First-principles data

Within DFT-r2SCAN, La2Y3Mg (P-1) is found to have an elastic stiffness C44 of 11.7 GPa, an elastic stiffness C55 of 20.1 GPa, an elastic stiffness C66 of 12.6 GPa, an elastic stiffness C14 of -2.3 GPa, an elastic stiffness C15 of -2.9 GPa and an elastic stiffness C16 of -11.6 GPa.
Within DFT-r2SCAN, alpha-FeP4 (P21/c) is found to have an elastic stiffness C44 of 151 GPa, an elastic stiffness C55 of 142 GPa, an elastic stiffness C66 of 145 GPa, an elastic stiffness C15 of -1.9 GPa, an elastic stiffness C25 of 13.1 GPa and an elastic stiffness C35 of -7.9 GPa.
Within DFT-r2SCAN, Au2IrSc4Zn (No. 166) is found to have an elastic stiffness C11 of 181 GPa, an elastic stiffness C12 of 93.2 GPa, an elastic stiffness C13 of 71.3 GPa, an elastic stiffness C33 of 203 GPa, an elastic stiffness C44 of 33.5 GPa and an elastic stiffness C14 of -8.3 GPa.
Within r²SCAN+U, CoF6Zn2 (No. 15) is found to have an elastic stiffness C11 of 101 GPa, an elastic stiffness C12 of 66.8 GPa, an elastic stiffness C13 of 42.4 GPa, an elastic stiffness C22 of 124 GPa, an elastic stiffness C23 of 72.7 GPa and an elastic stiffness C33 of 86.0 GPa.
Within DFT-r2SCAN, MgSr3Zn3 (No. 63) is found to have an elastic stiffness C11 of 42.1 GPa, an elastic stiffness C12 of 25.8 GPa, an elastic stiffness C13 of 27.8 GPa, an elastic stiffness C22 of 40.5 GPa, an elastic stiffness C23 of 17.5 GPa and an elastic stiffness C33 of 36.2 GPa.
LaSbSrTe (No. 160) was studied in r²SCAN+rVV10, where its elastic stiffness C11 equals 80.0 GPa, its elastic stiffness C12 equals 22.9 GPa, its elastic stiffness C13 equals 30.9 GPa, its elastic stiffness C33 equals 66.3 GPa, its elastic stiffness C44 equals 35.5 GPa and its elastic stiffness C14 equals 12.6 GPa.
Within DFT-r2SCAN, BGa2Ir2Sr2 (No. 12) is found to have an elastic stiffness C11 of 68.0 GPa, an elastic stiffness C12 of 45.5 GPa, an elastic stiffness C13 of 32.6 GPa, an elastic stiffness C22 of 137 GPa, an elastic stiffness C23 of 19.9 GPa and an elastic stiffness C33 of 113 GPa.
MgSi (No. 62) was studied in DFT-r2SCAN, where its elastic stiffness C11 equals 103 GPa, its elastic stiffness C12 equals 26.1 GPa, its elastic stiffness C13 equals 45.4 GPa, its elastic stiffness C22 equals 150 GPa, its elastic stiffness C23 equals 42.0 GPa and its elastic stiffness C33 equals 124 GPa.
Within DFT-r2SCAN, As3P2SbSc6 (No. 12) is found to have an elastic stiffness C46 of -7.6 GPa.
Within DFT-r2SCAN, Co2ScTi2 (No. 139) is found to have an elastic stiffness C11 of 181 GPa, an elastic stiffness C12 of 121 GPa, an elastic stiffness C13 of 114 GPa, an elastic stiffness C33 of 188 GPa, an elastic stiffness C44 of 34.1 GPa and an elastic stiffness C66 of 74.5 GPa.
Ge11P3Si18 (No. 1) was studied in DFT-r2SCAN, where its elastic stiffness C44 equals 46.2 GPa, its elastic stiffness C55 equals 43.5 GPa, its elastic stiffness C66 equals 41.8 GPa, its elastic stiffness C14 equals -6.7 GPa, its elastic stiffness C15 equals 15.4 GPa and its elastic stiffness C16 equals -5.7 GPa.
GeScTe3 (No. 11) was studied in r²SCAN+rVV10, where its elastic stiffness C46 equals -0.9 GPa.